First-principles data

(11$\bar{2}$0)-oriented MgHfAs$_{2}$ surface [R$\bar{3}$m], 5.7 Å slab / MS1 / electronic density of states near the Fermi level (within about 0.2 eV) 0.457 states/eV per atom
BaVNiAs$_{2}$ [I$\bar{4}$m2], Co incorporated on the Ni sublattice, 1 in every 5 substituted / BEEF-vdW / electronic density of states near the Fermi level (within about 0.4 eV) 0.616 states/eV per atom / spin polarisation near the Fermi level 26.34 % / M$_{tot}$ per cell 6.362 μB / highest spin magnetic moment among all atomic sites 1.274 μB
Engel's salt (KMgH$_{9}$C$_{2}$O$_{10}$), neutral H vacancy (site 1 of 5), 46-atom supercell / DD-r2SCANH / computed largest E$_{g}$ near the Fermi energy 4.620 eV / computed energy gap between occupied and unoccupied states 4.134 eV / M$_{tot}$ per cell 1 μB / highest spin magnetic moment among all atomic sites 0.428 μB
CsNa$_{2}$Bi [P$\bar{3}$m1] / PET-OMAD-S (machine-learned potential) / single-crystal elastic constant C44 6.93 GPa / VRH Poisson's ratio 0.233 / v$_{L}$ (polycrystal) 2.266 km s⁻¹ / polycrystalline transverse sound velocity 1.337 km s⁻¹ / Θ$_{D}$ (elastic) 131.0 K
HfZr2C3, (10-10) film, about 11 Å thick ({211} on the underlying cubic axes) / v2-sregTM / electronic density of states near the Fermi level (within about 0.2 eV) 0.444 states/eV per atom
Ba$_{2}$CaRuO$_{6}$ [I4/m] / r2SCAN (remark: not the ground state; doubtful) / electronic density of states near the Fermi level (within about 0.4 eV) 0.337 states/eV per atom / spin polarisation near the Fermi level 97.28 % / highest spin magnetic moment among all atomic sites 1.202 μB
(001)-oriented Ni$_{4}$Au$_{3}$ surface [I4/mmm], 12.1 Å slab / r2SCAN+rVV10 / net magnetic moment μ 0.44 μB per atom
Cu2HfP2 [P-3m1], Ta substituting for Hf, 1 in 6 / r2SCAN / electronic density of states near the Fermi level (within about 0.4 eV) 0.206 states/eV per atom
V$_{4}$Ni$_{2}$P$_{3}$, (010)-oriented film, t$_{film}$ ≈ 10 Å, surface ∥ parent {10-10}_hex / HSE06 / E$_{vac}$ − E$_{F}$ 4.08 eV
Ta$_{2}$Nb$_{2}$Mn [I4/mmm], neutral Ta vacancy, 25-atom supercell / PBEsol / electronic density of states near the Fermi level (within about 0.4 eV) 1.045 states/eV per atom
(001)-oriented MgPd$_{2}$ surface [Pnma], 16.2 Å slab / MGGAC / E$_{vac}$ − E$_{F}$ 4.12 eV
Sr$_{5}$O$_{4}$ [I4/m], Ca incorporated on the Sr sublattice (5-fold site), 1 in every 20 substituted / r2SCAN+D3(BJ) / substitution energy -0.21 eV
Ni2ZrSnO6 [R3], neutral Sn vacancy, 40-atom cell / r2SCAN (remark: not the ground state) / average outward displacement of the defect's nearest neighbors 0.234 Å / maximum atomic displacement in the host lattice 0.333 Å
Ru4Cu3O12 [Im-3] / PBEsol / K$_{0}$ 254 GPa
ordered InTe$_{0.375}$Se$_{0.5}$S$_{0.125}$ [P3m1], neutral S-on-Te antisite defect (site 2 of 3), 48-atom supercell / r2SCAN+D3(BJ) / computed largest E$_{g}$ near the Fermi energy 0.543 eV / computed energy gap between occupied and unoccupied states 0.543 eV
(100)-oriented AuZn$_{5}$ surface [P2$_{1}$/m], 7.7 Å slab / HSE06 (remark: doubtful: it includes the strain energy of another functional's geometry) / surface energy γ 1.03 J/m^2